Simulation summary

Q: What does GGA-PBE give for ordered Cd0.5Zn0.5 (11-20) (P-6m2, No. 187) (10.2 Å film)?
A: The surface energy is 0.41 J/m2.